DFT results

Compound; Functional; Remark; Result
CuAl₂(110) [I4/mcm] grown on AlGaN₂(100) [Pmc2₁] [wurtzite (11-20)]; r2SCAN+rVV10; this method failed a lab check: work of separation; work of separation 2.26 J/m²
NaF(100) [Fm-3m] grown on CdSe(100) [F-43m], fit 2; r2SCAN+rVV10; -; "work of separation 0.376 J/m²; shortest distance across 2.36 Å; interface dipole -1.20 eV"